Calculated properties

| Formula | Symmetry | System | Functional | Remark | ²⁹Si isotropic hf coupling (A$_{xx}$ + A$_{yy}$ + A$_{zz}$)/3 [MHz] | A$_{dip}$(²⁹Si) (A∥ = A$_{iso}$ + 2A_dip) [MHz] |
|---|---|---|---|---|---|---|
| diamond cubic Si | No. 227 | Sc interstitial, charge +2, spin 1/2, about C3v symmetry, nucleus: Si with 4 Si at 2.33 to 2.48 Å and 1 Sc at 2.49 Å, 2.49 Å from the atom with the most spin | DD-PBE0 on HSE06 geometries | the isotropic part lacks core polarization | -69.6 | -2.99 |
| 4H-SiC | P63mc | interstitial O, 4H polytype, charge -1, spin 1/2, about Cs symmetry, nucleus: Si with 1 O at 1.63 Å and 3 C at 1.86 to 1.88 Å, with the most spin | r2SCAN on HSE06 geometries | this charge is never the stable one; probably depends on the cell's size; the isotropic part lacks core polarization | -114 | -19.9 |
| β-Si$_{3}$N$_{4}$ | - | antisite N on the Si sublattice, charge 0, spin 1/2, about C1 symmetry, nucleus: Si with 4 N at 1.71 to 1.83 Å, 3.0 Å from the atom with the most spin | PBEsol on HSE06 geometries | the isotropic part lacks core polarization | -16.3 | -1.62 |
| zinc blende SiGe | - | germanium–silicon divacancy, an ordered alloy, charge -2, spin 1, about Cs symmetry, nucleus: Si with 4 Ge at 2.40 to 2.42 Å, 2.42 Å from the atom with the most spin, mean of 2 alike | PBEsol on HSE06 geometries | not a gapped ground state in this method; the isotropic part lacks core polarization | -7.85 | -1.98 |